DFT results

fluorite-type PtAl2 (Fm-3m), Bi substituting for Pt, 1 in 16 by r2SCAN+SOC -> substitution energy E$_{sub}$ 3.23 eV
ScHfN2 (P4/mmm), Sn substituting for Hf, 1 in 8 by HSE06 hybrid DFT -> substitution energy E$_{sub}$ 6.69 eV
In5AlP4As2 (Pm), Sn substituting for Al, 1 in 4 by GGA-PBEsol (remark: doubtful) -> substitution energy E$_{sub}$ 1.39 eV
Ni$_{5}$SnGe (P4/mmm, No. 123), Sb incorporated on the Ge sublattice ($\mathrm{Sb_{Ge}}$), site fraction 1/4 by PET-MAD-S 1.6 (machine-learned potential) -> substitution energy E$_{sub}$ 0.72 eV
Ge2Sb4SeTe7 (Pm), I substituting for Te (site 2 of 7), 1 in 14 by HSE06 hybrid DFT (remark: doubtful: it includes the strain energy of another functional's geometry) -> substitution energy E$_{sub}$ 0.49 eV
TaNb$_{3}$Al$_{12}$ (P2/m, No. 10), Ge incorporated on the Al sublattice ($\mathrm{Ge_{Al}}$) (site 1 of 6), site fraction 1/24 by r2SCAN meta-GGA -> substitution energy E$_{sub}$ 0.74 eV
BaV2O6 (C2/m), P substituting for O (site 2 of 3), 1 in 36 by HSE06 hybrid DFT (remark: doubtful: it includes the strain energy of another functional's geometry) -> substitution energy E$_{sub}$ 5.61 eV
open-framework silicon (Si24), substitutional Rh ($\mathrm{Rh_{Si}}$) (site 3 of 3), site fraction 1/36 by MACE-MPA-0 (machine-learned potential) -> substitution energy E$_{sub}$ -0.01 eV
Zr4RuN2 (Cmcm), Sc substituting for Zr (next to 2 N and 2 Ru), 1 in 16 by GGA-PBEsol (remark: doubtful: it relaxed to a cell whose proportions differ from the given one's by over 8%) -> substitution energy E$_{sub}$ 0.24 eV
HfTa3V4C8 (Pm), W substituting for V (site 2 of 4), 1 in 8 by r2SCAN+SOC (remark: doubtful: it includes the strain energy of another functional's geometry) -> substitution energy E$_{sub}$ 1.25 eV
MgNi4O8 (R-3m), P substituting for O (3-fold site), 1 in 16 by GGA-PBEsol (remark: not the ground state; doubtful) -> substitution energy E$_{sub}$ 2.06 eV
Y$_{2}$Pd$_{4}$ZnSi$_{3}$ (P$\bar{4}$m2, No. 115), Au incorporated on the Zn sublattice ($\mathrm{Au_{Zn}}$), site fraction 1/4 by r2SCAN-L (remark: doubtful: it includes the strain energy of another functional's geometry) -> substitution energy E$_{sub}$ 0.77 eV
Rb2MnSe2 (Ibam), K substituting for Rb, 1 in 12 by r2SCAN meta-GGA (remark: not the ground state) -> substitution energy E$_{sub}$ 0.03 eV
molybdic oxide-II, P incorporated on the Mo sublattice ($\mathrm{P_{Mo}}$), site fraction 1/8 by DFT-LDA (remark: doubtful: it includes the strain energy of another functional's geometry) -> substitution energy E$_{sub}$ 3.52 eV
Zr$_{3}$GeO$_{8}$ (Fmm2, No. 42), S incorporated on the O sublattice ($\mathrm{S_{O}}$) (3-fold site), site fraction 1/16 by DFT-LDA (remark: doubtful: it includes the strain energy of another functional's geometry) -> substitution energy E$_{sub}$ 5.26 eV
Mo2CrMn3 (R-3m), V substituting for Mo, 1 in 8 by r2SCAN+rVV10 (remark: doubtful: the cells may be in different spin or electronic states, so their differences needn't come from the stated change) -> substitution energy E$_{sub}$ -2.06 eV
SrAl2Se4 (Cccm), Ge substituting for Al, 1 in 16 by MACE-MPA-0 (machine-learned potential) -> substitution energy E$_{sub}$ 2.06 eV
Hf5Zr2N2 (C2/m), O substituting for N, 1 in 8 by GGA-PBEsol -> substitution energy E$_{sub}$ -1.63 eV
TaCoNiSi$_{3}$ (R3m, No. 160), Mn incorporated on the Co sublattice ($\mathrm{Mn_{Co}}$), site fraction 1/4 by HSE06 hybrid DFT (remark: doubtful: it includes the strain energy of another functional's geometry) -> substitution energy E$_{sub}$ 2.01 eV
Cu$_{2}$FeSiS$_{4}$ (Pmn2$_{1}$, No. 31), Ge incorporated on the Si sublattice ($\mathrm{Ge_{Si}}$), site fraction 1/4 by GGA-PBEsol -> substitution energy E$_{sub}$ 0.78 eV
LaPt6Ga4 (P-6m2), Li substituting for Ga (9-fold site), 1 in 12 by r2SCAN meta-GGA -> substitution energy E$_{sub}$ 0.39 eV
Y$_{2}$AuP$_{2}$O (C2/m, No. 12), S incorporated on the O sublattice ($\mathrm{S_{O}}$), site fraction 1/6 by r2SCAN meta-GGA -> substitution energy E$_{sub}$ 3.45 eV
InAl$_{5}$Sb$_{6}$ (Pm, No. 6), Ge incorporated on the Sb sublattice ($\mathrm{Ge_{Sb}}$) (site 6 of 6), site fraction 1/12 by GGA-PBEsol -> substitution energy E$_{sub}$ 0.78 eV
tritin tetroxide (Sn$_{3}$O$_{4}$) (P2$_{1}$/c, No. 14), Ta incorporated on the Sn sublattice ($\mathrm{Ta_{Sn}}$) (3-fold site), site fraction 1/12 by optB86b-vdW (remark: doubtful: it includes the strain energy of another functional's geometry) -> substitution energy E$_{sub}$ 0.81 eV
Ta$_{2}$VO$_{6}$ (P4$_{2}$/mnm, No. 136), Si incorporated on the O sublattice ($\mathrm{Si_{O}}$) (site 1 of 2), site fraction 1/24 by HSE06 hybrid DFT (remark: not the ground state; doubtful: it includes the strain energy of another functional's geometry) -> substitution energy E$_{sub}$ 9.00 eV
FeAl$_{6}$ (Cmcm, No. 63), Zr incorporated on the Al sublattice ($\mathrm{Zr_{Al}}$) (site 2 of 3), site fraction 1/24 by AM05 (remark: doubtful: it includes the strain energy of another functional's geometry) -> substitution energy E$_{sub}$ -0.37 eV
Cd5Hg3Se6Te2 (P1), As substituting for Te (next to 2 Cd and 2 Hg), 1 in 4 by PET-OMat-S (machine-learned potential) -> substitution energy E$_{sub}$ 1.04 eV
MgCu$_{2}$SiS$_{2}$Se$_{2}$ (Fmm2, No. 42), Ga incorporated on the Si sublattice ($\mathrm{Ga_{Si}}$), site fraction 1/4 by optPBE-vdW (remark: doubtful: it includes the strain energy of another functional's geometry) -> substitution energy E$_{sub}$ -0.10 eV
Cu2Sb-type MnAlGe (P4/nmm), Co substituting for Al, 1 in 8 by MACE-MPA-0 (machine-learned potential) -> substitution energy E$_{sub}$ 0.95 eV
Co$_{3}$Si (P6$_{3}$/mmc, No. 194), Ru incorporated on the Co sublattice ($\mathrm{Ru_{Co}}$), site fraction 1/18 by r2SCAN+rVV10 -> substitution energy E$_{sub}$ 0.23 eV
La$_{6}$IrTe$_{2}$ (P31m, No. 157), Cl incorporated on the Te sublattice ($\mathrm{Cl_{Te}}$), site fraction 1/6 by PET-OMat-S (machine-learned potential) -> substitution energy E$_{sub}$ 0.41 eV
W2S2SeTe (P3m1), I substituting for Te (site 2 of 2), 1 in 6 by rVV10 (remark: doubtful) -> substitution energy E$_{sub}$ 0.47 eV